1. ZrPtSi (Pnma), biaxially strained by +3% in the (001) plane: GGA-PBEsol energy relative to the unstrained structure 30.41 meV per atom, mean in-plane stress σ∥ (positive = tensile) 9.627 GPa
2. stannite-type Cu₂HgSnSe₄, uniaxially strained by +4.5% along [001], zero transverse strain: SevenNet-l3i5 (machine-learned potential) energy relative to the unstrained structure 10.38 meV per atom, uniaxial stress (tension positive) 2.831 GPa
3. SiGe (Pmma), +2.4% biaxial strain in the (100) plane, other dimensions held: WC energy relative to the unstrained structure 14.81 meV per atom, mean in-plane stress σ∥ (positive = tensile) 4.308 GPa
4. CuPt-ordered Ga₂PAs (R3m), -1% [112̄0] uniaxial strain: GFN1-xTB (tight binding) energy relative to the unstrained structure 0.662 meV per atom, uniaxial stress (tension positive) -0.935 GPa
5. HfSTe, sheet, +1% biaxial strain in its plane: r²SCAN energy relative to the unstrained structure 2.119 meV per atom, mean normal membrane stress (tension positive) 0.846 N/m
6. MnFe₂Ni₉ (P3̄m1), -0.75% [11̄00] uniaxial strain: SevenNet-0 (machine-learned potential) energy relative to the unstrained structure 0.318 meV per atom, uniaxial stress (tension positive) -1.208 GPa
7. LiNbO3-type magnesium metastannate, -1% [0001] uniaxial strain: GGA-PBEsol energy relative to the unstrained structure 0.829 meV per atom, uniaxial stress (tension positive) -2.116 GPa
8. LiNb₂AgO₆ (R32), uniaxially strained by +2% along [0001], zero transverse strain: PET-OMat-S (machine-learned potential) energy relative to the unstrained structure 3.387 meV per atom, uniaxial stress (tension positive) 4.573 GPa
9. Y₂GeSiO₇ (Cm), biaxially strained by -1.5% in the (010) plane: MACE-MPA-0 (machine-learned potential) energy relative to the unstrained structure 3.790 meV per atom, mean in-plane stress σ∥ (positive = tensile) -2.897 GPa
10. In₃GaSe₃S (P3m1), +1% biaxial strain parallel to (0001), zero out-of-plane strain: PBE+D3(BJ) energy relative to the unstrained structure 1.529 meV per atom, mean in-plane stress σ∥ (positive = tensile) 0.919 GPa
11. CoNi₂Si₆ (Immm), biaxially strained by -1% in the (001) plane: GFN1-xTB (tight binding) energy relative to the unstrained structure 1.293 meV per atom, mean in-plane stress σ∥ (positive = tensile) -1.624 GPa
12. Y₃In₂Al₂GaN₈ (Cm), +2.4% [100] uniaxial strain: PET-OMAD-S (machine-learned potential) energy relative to the unstrained structure 5.439 meV per atom, uniaxial stress (tension positive) 5.687 GPa
13. hexagonal chromium disilicide, biaxially strained by -0.75% in the (0001) plane: LDA energy relative to the unstrained structure 1.874 meV per atom, mean in-plane stress σ∥ (positive = tensile) -3.612 GPa
14. MgZnO₂ (R3m), biaxially strained by -3% in the (0001) plane: GGA-PBE energy relative to the unstrained structure 17.99 meV per atom, mean in-plane stress σ∥ (positive = tensile) -7.830 GPa
15. Mg₂AsCl (P3m1), biaxially strained by +2.4% in the (0001) plane: MACE-MPA-0+D3(BJ) (machine-learned potential) energy relative to the unstrained structure 8.145 meV per atom, mean in-plane stress σ∥ (positive = tensile) 2.288 GPa
16. Ga₅AlP₆ (Pm), biaxially strained by -3% in the (001) plane: PET-OMat-S (machine-learned potential) energy relative to the unstrained structure 22.16 meV per atom, mean in-plane stress σ∥ (positive = tensile) -5.943 GPa
17. YHfC4 (Pmmm), +1% biaxial strain in the (001) plane, other dimensions held: PET-OMat-S (machine-learned potential) energy relative to the unstrained structure 3.711 meV per atom, mean in-plane stress σ∥ (positive = tensile) 5.577 GPa
18. 4H-zinc(II) sulfide (P6₃mc), biaxially strained by -2.25% in the (0001) plane: Stillinger-Weber (force field) energy relative to the unstrained structure 8.619 meV per atom, mean in-plane stress σ∥ (positive = tensile) -3.665 GPa
19. 14H-silicon carbide, biaxially strained by +3% in the (0001) plane: PET-OMat-S (machine-learned potential) energy relative to the unstrained structure 31.02 meV per atom, mean in-plane stress σ∥ (positive = tensile) 14.80 GPa
20. zinc blende gallium(III) arsenide (F4̄3m), +4.5% [110] uniaxial strain: GGA-PBE energy relative to the unstrained structure 13.58 meV per atom, uniaxial stress (tension positive) 4.051 GPa
21. Mo₂SSe₃, isolated sheet, -1.5% equibiaxial in-plane strain: Stillinger-Weber (force field) energy relative to the unstrained structure 5.881 meV per atom, mean normal membrane stress (tension positive) -2.111 N/m
22. Sr2MgMoO6 (I4/m), +2.4% uniaxial strain along [100]: r²SCAN+D3(BJ) energy relative to the unstrained structure 4.594 meV per atom, uniaxial stress (tension positive) 4.980 GPa
23. Ta₃NbC₄ (Pmmm), -0.75% [001] uniaxial strain: GGA-PBE energy relative to the unstrained structure 1.074 meV per atom, uniaxial stress (tension positive) -3.643 GPa
24. GaAl3N4 (P3m1), +1.6% uniaxial strain along [0001], other dimensions held: GGA-PBEsol energy relative to the unstrained structure 3.065 meV per atom, uniaxial stress (tension positive) 5.886 GPa
25. B1 indium(III) nitride, +2.4% biaxial strain parallel to (001), zero out-of-plane strain: GGA-PBEsol energy relative to the unstrained structure 15.91 meV per atom, mean in-plane stress σ∥ (positive = tensile) 8.364 GPa
26. Al₃P₂As (P3m1), +1.5% [11̄00] uniaxial strain: GFN1-xTB (tight binding) energy relative to the unstrained structure 1.406 meV per atom, uniaxial stress (tension positive) 1.405 GPa
27. ZnCdHg₂S₂Te₂ (P3m1), biaxially strained by -1% in the (0001) plane: Stillinger-Weber (force field) energy relative to the unstrained structure 1.610 meV per atom, mean in-plane stress σ∥ (positive = tensile) -0.942 GPa
28. NaLiTa₂O₄ (P3̄m1), biaxially strained by +0.8% in the (0001) plane: PET-OMat-S (machine-learned potential) energy relative to the unstrained structure 2.081 meV per atom, mean in-plane stress σ∥ (positive = tensile) 3.951 GPa
29. Ba₃ZrTi₂O₉ (P4/mmm), shear strain of +4.5% between the [110] and [001] directions: r²SCAN energy relative to the unstrained structure 9.625 meV per atom, shearing stress (τ) 5.079 GPa
30. cubic barium titanium oxide, biaxially strained by +0.75% in the (001) plane: optB88-vdW energy relative to the unstrained structure 1.467 meV per atom, mean in-plane stress σ∥ (positive = tensile) 2.346 GPa
31. GeSi₂N₄ (Pm), -2.4% biaxial strain parallel to (100), zero out-of-plane strain: PET-OMat-S+D3(BJ) (machine-learned potential) energy relative to the unstrained structure 21.17 meV per atom, mean in-plane stress σ∥ (positive = tensile) -13.30 GPa
32. TiV2 (Fd-3m), -1.5% uniaxial strain along [111]: MEAM (force field) energy relative to the unstrained structure 1.866 meV per atom, uniaxial stress (tension positive) -2.665 GPa